First-principles data

Crystal; Symmetry; Theory; Result
TiCaGeO5; Cc; DFT-HSE06; "calculated least direct gap 4.84 eV; density 4.10 g/cm³"
K2Al2As2O7; P63mc; r²SCAN+rVV10; volume 16.2 Å³/atom
Li4SbBr; I41/a; r²SCAN+rVV10; formation energy -0.98 eV/atom
V2MgAg2BaO8; P-3; DFT-r2SCAN; magnetic moment 0.00 μB/atom
Bi2Ca; Cmcm; r²SCAN, for the best-conducting or the mean polarisation; energy of the lowest plasmon for the best-conducting or the mean polarisation 12.78 eV
LiNiSn; P63/mmc; DFT-PBEsol; calculated band gap 0.00 eV
SrGa2IBr5; P212121; DFT-HSE06; calculated least direct gap 4.20 eV
TlSeH; I4/m; DD-r²SCANH with spin-orbit coupling; excess of the least direct gap over the band gap by DD-r2SCANH 0.00 eV
MoTaKO6; R3m; DFT (LDA); density 5.88 g/cm³
NbNaBr3Cl5; P1; optB86b-vdW; formation energy -1.20 eV/atom
anti-La2O3-type trimagnesium dinitride; -; a calculation of effective masses (r²SCAN on HSE06's structure, without spin-orbit coupling); "mean hole mass in r2SCAN 0.79 mₑ; density-of-states mass of the electrons 0.21 mₑ; electron mass in the lightest direction 0.18 mₑ; electron mass in the heaviest direction 0.24 mₑ; electrons' distance to the next band at their edge 3.40 eV; density-of-states mass of the holes 1.88 mₑ"
NbOI2 (niobium oxydiiodide); P-1; r²SCAN+rVV10; static dielectric constant 15.6